| Crystal | System | Theory | Remark | Result |
|---|---|---|---|---|
| β-Si3N4(0001) with 6.0 OH and 6.0 NH per nm², carrying the product of O-H* + Ru(acac)2(CO)2 → O-Ru(acac)(CO)2* + Hacac | H2 adsorbed, 1.50 nm² cell, gas at 10 Pa | transition-state theory on ωB97M-V//r²SCAN+rVV10 | not checked against measurements; the precursor's own reaction is doubtful; the slab has a lower form | log10 θ_eq of the intact molecule at 250 °C, neglecting reactions -7.6 |
| amorphous HfO2 with 6.7 OH per nm² | MoCl5 adsorbed on a full inhibitor layer of acetylacetone (enol) (bound by Hacac + OH* → C5H7O2* + H2O; 3.3 per nm²), 1.19 nm² cell, gas at 10 Pa | transition-state theory on r²SCAN+rVV10 | not checked against measurements; an electron may have moved between the precursor and the surface; one patch of a glass that a learned potential made; the adsorbed precursor is ionized, so this holds only at about one per cell; with estimated vibrations | log10 θ_eq of the intact molecule at 400 °C, neglecting reactions -6.2 |